DFT results

According to LAK, orthorhombic HfTi3Ga2 (Pmc21) has a density of states N(E) averaged over approximately E_F ± 0.4 eV of 0.928 states/eV per atom. According to PET-OMat-S (machine-learned potential), monoclinic Al3In5P2Sb6 (Pm) has an enthalpy of formation of -0.13 eV/atom. At the DFT-r2SCAN level, trigonal AlB3P2As2 (P3m1) shows an enthalpy of formation of -0.15 eV/atom. At the DFT-HSE06 level, triclinic Cu4In2Al2S6TeSe (P1) shows a mean atomic volume of 21.4 Å^3/atom. At the optB88-vdW level, Zr4GaC2P (P-6m2) (remark: doubtful: it includes the strain energy of another functional's geometry) shows an enthalpy of formation of -1.02 eV/atom. At the DFT-r2SCAN level, the neutral N vacancy in rhombohedral Hf6InN (R-3) (calculated in a cell of 32 atoms) shows a mean outward relaxation of the nearest neighbours around the defect of -0.028 Å and a max. displacement of host atoms of 0.057 Å. At the HSEsol level, the (100) surface of IrSbAs (P21/c) (11.6 Å film) shows a calculated bandgap of 0.22 eV. In experiments on bulk IrSbAs (phase not stated), the band gap is 0.4 eV (ceramic, thermal gap, approximate, from data up to 800 K, resistivity vs temperature). At the DFT (LDA) level, a (100)-oriented surface of tetragonal Hg2Zn3S4Se (I-4m2) (film thickness 7.9 Å) shows an electron affinity (EA) of 4.45 eV. At the DFT-PBEsol level, tetragonal MnCoZn2 (P4mm) (remark: doubtful: it relaxed to a cell whose proportions differ from the given one's by over 8%) shows a density of states N(E) averaged over approximately E_F ± 0.4 eV of 0.575 states/eV per atom and a largest on-site spin moment of 1.950 μ_B. At the vdW-DF-C09 level, Ti5Co3 (P63/mcm) shows a density of states N(E) averaged over approximately E_F ± 0.4 eV of 1.164 states/eV per atom. At the DFT-r2SCAN level, a (001)-oriented surface of monoclinic Ir2Ni8Zn (C2/m) (film thickness 10.9 Å) shows a calculated bandgap of 0.00 eV. At the MS-B86bl level, the neutral Pd vacancy (site 1 of 5) in tetragonal PtPd12Bi3 (P4/mmm) (32 atoms per supercell, pure elements as reference) (remark: doubtful: it includes the strain energy of another functional's geometry) shows an energy of formation of 1.60 eV. At the DFT-r2SCAN level, a (110)-oriented surface of tetragonal Mg2CuAl (P4mm) (film thickness 8.5 Å) shows a surface energy γ of 0.90 J/m2. At the r2SCAN+D4 level, orthorhombic In2STe2 (Imm2) shows an enthalpy of formation of -0.53 eV/atom. At the WC level, a (10-10) slab of Zr6Ga2Al (roughly 13 angstroms thick, using the ordered phase's crystallographic axes) shows an electron work function of 3.23 eV. According to DFT-PBEsol, Fe substituting for Si (site 5 of 5) in triclinic CaSi2O5 (1/8 substitution) has a ΔE_sub of 6.01 eV. At the WC level, the (100) surface of RuGeSi (P4/nmm) (10.2 Å film) (remark: doubtful: it includes the strain energy of another functional's geometry) shows a surface energy γ of 1.39 J/m2. At the DFT-HSE06 level, a neutral K vacancy (site 1 of 2) in K2TlSbCl6 (R3) (30-atom cell, from the pure elements) (remark: doubtful: it includes the strain energy of another functional's geometry) shows an energy of formation of 4.18 eV. According to sX-LDA, Ag substituting for Ca in a sheet of CaMgSbI (1 in 8) has a calculated largest energy gap near the Fermi level of 1.398 eV and a calculated E_LUMO − E_HOMO of 0.000 eV. According to DFT-PBEsol, cubic TiVMoPt (F-43m) has a frequency of the lowest Γ-point optical mode (negative values denote imaginary frequencies) of 159.9 cm-1. According to DFT-HSE06, the (010) surface of InGaAl3Sb5 (Cm) (4.4 Å film) has a calculated lowest direct band-gap energy E_dir of 1.934 eV. At the vdW-DF2 level, Ga substituting for Co (site 1 of 2) in monoclinic Co3Se4O10Cl2 (C2/m) (1/6 substitution) (remark: doubtful: the cells may be in different spin or electronic states, so their differences needn't come from the stated change) shows a total spin moment per cell of 14 μ_B. According to DFT-PBEsol, a (100)-oriented surface of orthorhombic V5Cr (Cmmm) (film thickness 4.1 Å) has an electron work function of 4.67 eV. At the DFT-r2SCAN level, a neutral Yb-on-Cd antisite defect in cubic YbCu4Cd (F-43m) (calculated in a cell of 24 atoms) (remark: doubtful: the average over energy may be far from the value at the Fermi level itself, and can even change the other way) shows a density of states N(E) averaged over approximately E_F ± 0.4 eV of 2.076 states/eV per atom. At the DFT-PBEsol level, a (110)-oriented surface of monoclinic Au3Sn2Bi2 (C2/m) (film thickness 12.1 Å) shows a surface energy γ of 0.66 J/m2. At the DFT-HSE06 level, a neutral Si-on-Sn antisite defect (site 4 of 6) in triclinic Sn6GeSi3 (P1) (calculated in a cell of 30 atoms) shows a density of states N(E) averaged over approximately E_F ± 0.4 eV of 0.077 states/eV per atom. At the HSE12s level, the (010) surface of Nb5Cr (Cmmm) (13.4 Å film) shows a density of states N(E) averaged over approximately E_F ± 0.2 eV of 0.936 states/eV per atom. According to DFT-r2SCAN, H substituting for O (site 1 of 4) in orthorhombic HfW2TiO8 (Cmm2) (dopant: H, 12.5%) has a lattice constant b of 6.869 Å and a c-axis lattice parameter of 5.824 Å. According to DFT (LDA), a sheet of 1T-CrTe2 (P-3m1) (3 layers) has a magnetic moment of 0.79 Bohr magnetons per atom. According to MEAM (force field), monoclinic CoCu3 (C2/m) has a compression modulus of 162 GPa. According to HISS, a two-dimensional (2D) nanosheet of monoclinic Al2S2Se (C2/m) (4-layer) has an ionization energy of 6.80 eV. At the HISS level, a (110)-oriented surface of tetragonal NiAl5 (P4/mmm) (film thickness 7.9 Å) shows a calculated bandgap of 0.00 eV.